The etch step (*O)Si(OH)3 + H2O(g) → *OH + Si(OH)4(g) (H2O breaking the last Si-O back bond, with a neighbouring group of the surface as the proton's relay; once the site has reacted with 1 H2O) on amorphous SiO<sub>2</sub> with a surface OH concentration of 4.1 × 10¹⁴ cm⁻² (initial first coordination shell of one Si: four O neighbors at 1.61, 1.62, 1.63, 1.64 Å, in-plane cell area 1.45 nm²) was studied in transition-state theory on ωB97M-V//r²SCAN+rVV10 with a CCSD(T) cluster correction (remark: r2SCAN+rVV10 missed its lab check on barriers; one patch of a glass that a learned potential made; one site of one small amorphous model; the products lie above the transition state; the surface is metastable, as it has a lower form), where its lg(r/s⁻¹) per free surface site at 25 °C, starting from the gas at a pressure of 1 Torr equals -12.8, its lg(r/s⁻¹) per free surface site at 250 °C, starting from the gas at a pressure of 1 Torr equals -6.8, its lg(r/s⁻¹) per free surface site at 600 °C, starting from the gas at a pressure of 1 Torr equals -3.6, its log10 k (k in s⁻¹) at 25 °C, starting from the adsorbed state equals -10.7, its log10 k (k in s⁻¹) at 250 °C, starting from the adsorbed state equals -1.1 and its log10 k (k in s⁻¹) at 600 °C, starting from the adsorbed state equals 3.9.

Within transition-state theory on r²SCAN+rVV10, the etch step (*C)3Si(OH) + HCl(g) → (*C)3SiCl + H2O(g) (HCl replacing OH) on OH/4H-SiC(0001) (1 OH per surface Si site) (0.98 nm² supercell) (remark: this method missed its lab check on barriers; on the hexagonally stacked one of this polytype's two terraces; the saddle may be that of another motion) is found to have a log10 of the rate of passage through the TS in s⁻¹ per free site from the gas-phase reactant at 1 Torr and 25 °C of -38.1, a log10 of the rate of passage through the TS in s⁻¹ per free site from the gas-phase reactant at 1 Torr and 250 °C of -20.5, a log10 of the rate of passage through the TS in s⁻¹ per free site from the gas-phase reactant at 1 Torr and 600 °C of -11.1, a log₁₀ of the surface reaction rate constant k (s⁻¹) from the adsorbed state at 25 °C of -33.5, a log₁₀ of the surface reaction rate constant k (s⁻¹) from the adsorbed state at 250 °C of -13.8 and a log₁₀ of the surface reaction rate constant k (s⁻¹) from the adsorbed state at 600 °C of -3.3.